Ba2LaZrO6 in C2/m
functional: DFT-r2SCAN
net magnetization: 0.069 T
spin polarization P at the Fermi energy: -100 %

Ag2Zn2TeO6 in C2/m
functional: DFT-r2SCAN
me* (DOS): 0.46 mₑ
effective conduction band density of states (300 K): 7.7e+18 per cm³
energy separation between the two lowest conduction bands: 3.41 eV
hole effective mass mh*: 1.8 mₑ
m*_DOS,h: 3.1 mₑ
valence band effective density of states Nv at 300 K: 1.3e+20 per cm³

MgTi2CoIr2Ga2 in P-4m2
functional: DFT-r2SCAN
mean Bader charge on magnesium atoms: 1.58 e
mean Bader charge on titanium atoms: 1.37 e
mean Bader charge on cobalt atoms: -0.12 e
mean Bader charge on iridium atoms: -2.17 e
mean Bader charge on gallium atoms: 0.07 e

Cr4ZnC2As in P-6m2
functional: DFT-r2SCAN
principal EFG component Vzz at the Zn site: -11.5 ×10²¹ V/m²
EFG asymmetry parameter η at the Zn site: 0.00
magnitude of e²qQ/h at the Zn site: 34.0 MHz
highest Zn NQR frequency: 10.2 MHz
principal EFG component Vzz at the C site: 0.17 ×10²¹ V/m²
EFG asymmetry parameter η at the C site: 0.00